Simulation summary

r2SCAN ΔSCF predicts that an In atom (neighbours O at 2.18, 2.22, 2.22, 2.25 and 2.44 Å; H at 1.79 Å; nearest metal Zn at 3.00 Å; 1.79 Å from the defect) at an O vacancy holding one H (charge -1; as H on metal; the missing O was bonded to 3 In; nearest metals In at 2.1 Å, In at 2.6 Å, In at 2.6 Å, Ga at 2.6 Å and Ga at 3.1 Å) in amorphous multicomponent oxide with In, Ga and Zn cations in a mole ratio of 2:1:3 (remark: not checked against measurements; a learned potential made the glass; the structure isn't a minimum in HSE06; it may ionize in a larger cell; metals trap two of the electrons, and in HSE06 such forms are almost never as stable as charge +1; without the cell's charged background, about 0.2 eV higher per unit of positive charge) has a ΔEB(In 3d) with respect to the pristine-film In average of 0.10 eV. r2SCAN-D4/SMD//B3LYP-D4 predicts that hydrolysis of the Si–O bond in the SiO₂ cluster model Si(OH)F₂-OSiH₃ by H2O in aqueous solution (6 additional explicit water molecules, pure water, associative mechanism) (remark: this method missed its lab check) has a Gibbs energy ΔG of the post-reactive complex relative to the reactants at infinite separation (25 °C) of 7.7 kJ/mol. r2SCAN+rVV10 + SOC predicts that P adsorbed on a freestanding phosphorene monolayer (remark: such values missed their lab check) has a (1-/0) thermodynamic transition level below the conduction band edge of 0.03 eV. r2SCAN+rVV10 predicts that a parallel bilayer of Sb2Te3 with its upper layer shifted 7/12 of the cell's long diagonal from AbCaB BcAbC stacking (sites lettered from the bottom, anions in capitals, AbCaB CaBcA is at 1/3) (remark: not checked against measurements) has an energy relative to AbCaB CaBcA stacking of 34.68 meV per unit cell and a vdW gap d_vdW (atomic plane to atomic plane) of 3.266 angstrom. r2SCAN meta-GGA predicts that a Zn atom (bonded to 4 O; 3.55 Å from the defect) at an O vacancy (charge +2; the missing O was bonded to 1 In and 3 Zn; nearest metals Zn at 2.5 Å, In at 2.8 Å, Zn at 2.9 Å, Zn at 3.0 Å and Zn at 3.1 Å) in In-Zn-O in the amorphous phase (In:Zn at. ratio 1:2) (remark: not checked against measurements; a learned potential made the glass; without the cell's charged background, about 0.2 eV higher per unit of positive charge; with the core hole its sign may differ) has a Zn 1s binding energy shift in the initial-state approximation, relative to the Zn mean in the pristine film of -0.44 eV and a change in the atom's initial-state Zn 1s binding energy on introducing the defect of 0.00 eV. rev-vdW-DF2 predicts that SiH₂CH₃ adsorbed on Si-terminated NbSi₂(10-12) precovered with 6.5 Br per nm² (1.53 nm² of surface per periodic cell) (remark: the surface itself rearranges) has a shortest bond from adsorbate Si to surface Si of 2.46 angstrom, a d(Si_ads–Nb_surf), shortest of 2.51 angstrom, a d(H_ads–Nb_surf), shortest of 1.85 angstrom, a carbon–hydrogen bond length in the adsorbate of 1.10 angstrom, a carbon–silicon bond length in the adsorbate of 1.87 angstrom and a longest Si-H bond length in the adsorbate of 1.80 angstrom. ωB97M-V//ωB97X-D3(BJ) gives the gas-phase oxidative addition Rh(EtCp)(CO) + H2S → RhH(EtCp)(SH)(CO) (remark: this method missed its lab check on transition metals' reaction enthalpies) a ΔH_rxn at 298 K of -151.1 kJ/mol, a Gibbs free energy change for the reaction at 100 °C and 1 bar of -90.1 kJ/mol, a Gibbs free energy change for the reaction at 200 °C and 1 bar of -73.5 kJ/mol, a Gibbs free energy change for the reaction at 300 °C and 1 bar of -57.1 kJ/mol and a Gibbs free energy change for the reaction at 400 °C and 1 bar of -40.8 kJ/mol. r2SCAN meta-GGA predicts that Mg diffusion by exchange with a vacancy in pentatitanium trisilicide (Ti₅Si₃) (P6₃/mcm, No. 193) (substitutional on the Ti site, paired with V_Ti) (remark: a structure wasn't relaxed in its final electronic state) has a m_Mg at the TS of 0 μB, a saddle-point relaxation volume of 5.8 Å3, a shortest Mg–Si separation in the transition-state geometry of 2.56 angstrom and a shortest Mg–Ti separation in the transition-state geometry of 2.77 angstrom. PBEsol on r2SCAN+rVV10 geometries predicts that an unsupported (100) nanosheet comprising 5 cationic layers of t-HfO₂ (P42/nmc) (orientation given in the axes of a 3.6 × 3.6 × 5.2 Å cell, both faces clean) (remark: not checked against measurements; it may have no barrier to the lower form; only metastable) has an E_surf (mean of both faces) of 1.61 J m⁻², an energy measured from that of the bulk P21/c monoclinic structure of 872.5 meV per cation and an unsigned vacuum potential jump ΔV_vac between opposite faces of 0.00 eV. PBEsol on HSE06 geometries predicts that B on Si's site next to interstitial F in zinc-blende SiGe (F-43m) (an ordered alloy, charge -1, spin 1/2, about C3v symmetry, nucleus: Ge with 4 Si at 2.39 to 2.40 Å, 3.32 Å from the atom with the most spin, mean of 3 alike) (remark: this charge is never the stable one; probably depends on the cell's size; the isotropic part lacks core polarization) has an isotropic ⁷³Ge hyperfine constant of -14.7 MHz and a ⁷³Ge axial hyperfine parameter b (defined by A∥ = a + 2b) of 0.11 MHz. HSE06-D3//r2SCAN+rVV10 gives PH₃ adsorbed on Ge(100)-(2×1) with one SH and one H per dimer, all SH on the same side of the row (molecular adsorption, coverage 0.78 nm⁻²) (remark: not checked against measurements) a binding energy to the surface (negative if bound) of -0.31 eV. rev-vdW-DF2 gives PtSSe/ZrS₂ heterobilayer (top/bottom) in AbC/BaC stacking, upper layer S-Pt-Se bottom to top (stacking notation starts at the bottom, capitals mark anions, common in-plane lattice imposed on the layers) (remark: not checked against measurements) an electrostatic potential of the top vacuum region relative to the bottom one of 514.8 mV, an interlayer C-mode frequency (rigid-layer approximation) of 16.5 cm-1 and a rigid-layer compressional mode frequency of 32.7 cm-1.